First-principles data

formula & space group & system & theory & ionization energy [eV] \\
\hline
chalcopyrite CdGeAs2 & I-42d & (110) surface & r²SCAN & 5.23 \\
Zn2AuAlTe4 & I-42m & (102) surface & r2SCAN+rVV10 & 5.32 \\
hexagonal SrMg$_{2}$N$_{2}$ & P6$_{3}$/mmc, no. 194 & (0001) surface & r²SCAN & 3.47 \\
monoclinic SrNiO$_{3}$ & C2/c, no. 15 & (1 1 0) surface, no spin & r2SCAN+U+rVV10 & 4.84 \\